Computed values

According to DD-PBE0 on HSE06 geometries, a silver-for-aluminum substitution (Ag_Al) in w-AlN (charge 0, spin 1, about C1 symmetry, nucleus: N with 3 Al at 1.88 Å and 1 Ag at 2.17 Å, 3.42 Å from the atom with the most spin) has a ¹⁴N isotropic hyperfine coupling constant of 10.5 MHz, an axial part b of the ¹⁴N hyperfine interaction (A∥ = a_iso + 2b) of 10.3 MHz, a CQ(¹⁴N) of 3.77 MHz and a net spin within the atom's Voronoi cell of 0.426 electrons.
At the DFT-HSE06 level, the silicon–silicon complex (Si_B–Si_B) in h-BN in P6_3/mmc (at the measured lattice, charge +1, spin 1/2, about C1 symmetry, nucleus: N with 2 B at 1.43 Å and 1 Si at 1.69 Å, 1.69 Å from the atom with the most spin) shows a ¹⁴N isotropic hyperfine coupling constant of 20.0 MHz, an axial part b of the ¹⁴N hyperfine interaction (A∥ = a_iso + 2b) of 3.17 MHz, a CQ(¹⁴N) of -1.16 MHz, an EFG asymmetry parameter η of 0.04, a net spin within the atom's Voronoi cell of 0.057 electrons and a spin-up minus spin-down s occupation in the atom's PAW sphere of 0.007 electrons.
According to DD-PBE0 on HSE06 geometries, a calcium-for-gallium substitution (Ca_Ga) in alpha-GaN (charge +1, spin 1, about Cs symmetry, nucleus: N with 3 Ga at 1.96 to 1.98 Å and 1 Ca at 2.26 Å, with the most spin, mean of 2 alike) has a ¹⁴N isotropic hyperfine coupling constant of 11.6 MHz, an axial part b of the ¹⁴N hyperfine interaction (A∥ = a_iso + 2b) of 16.3 MHz, a CQ(¹⁴N) of 3.41 MHz and a net spin within the atom's Voronoi cell of 0.686 electrons.